Computed values

At the WC level, K2AgRhH6 (P-3m1) shows a G_VRH of 13.05 GPa, a Young's modulus E in the Hill approximation of 33.47 GPa, a C11 of 38.95 GPa, a C12 of 12.69 GPa and a C13 of 2.21 GPa.
At the MACE-MPA-0 (machine-learned potential) level, HfSc2B6 (P6/mmm) shows a G_VRH of 193.0 GPa, a Young's modulus E in the Hill approximation of 449.5 GPa, a C11 of 496.5 GPa, a C12 of 67.44 GPa, a C13 of 112.6 GPa and a C33 of 431.7 GPa.